zincblende cadmium(II) selenide [F-43m, no. 216] / revPBE+D3(BJ) / calculated band-gap energy: 0.69 eV; vs lab value: band gap = 1.7 eV (zincblende, 300 K)
NbSSe, nanosheet / PET-MAD-S 1.6 (machine-learned potential) / formation energy from the elements: -1.10 eV atom⁻¹
Na3AuH4O4 [Cm, no. 8] / GGA-PBEsol / formation energy from the elements: -1.06 eV atom⁻¹
VFeN2 [P-4m2] / GGA-PBEsol / mean atomic volume: 9.9 Å³ per atom
Ag2PdO2 [Immm], +2.25% shear strain between [010] and [001] / LAK / strain energy Es: 0.248 meV/atom / τ: 0.165 GPa
TiSnS4 [P3m1, no. 156] / WC / calculated direct band gap: 0.565 eV
La2LuScO6 [P-6m2, no. 187] / HSE / calculated direct band gap: 5.087 eV
CdZn2O3 [Imm2], +1.5% biaxial strain in the (100) plane, other dimensions held / GGA-PBE / average nearest-neighbor distance: 2.058 angstrom / d_min(Zn–first shell): 2.017 angstrom / longest center-to-vertex distance in the Zn coordination polyhedron: 2.037 angstrom
InCu7O4 [C2/m], +1.5% biaxial strain in the (001) plane / GGA-PBEsol / longest center-to-vertex distance in the Cu coordination polyhedron: 1.847 angstrom / relative change in the (001) interplanar spacing: -2.412 %
diamond (carbon) / PET-OMAD-S (machine-learned potential) / compression modulus: 424 GPa; vs lab value: bulk modulus = 442 GPa (diamond, isothermal)
rock-salt TiN [Fm-3m] / LDA / formation energy from the elements: -2.18 eV atom⁻¹; vs lab value: formation enthalpy = -338 kJ/mol (rock-salt (B1), 293 K)
rubidium hexafluoroplatinate(IV) [P-3m1, no. 164] / r²SCAN (remark: without LO-TO splitting) / ω_max(Γ): 586 cm⁻¹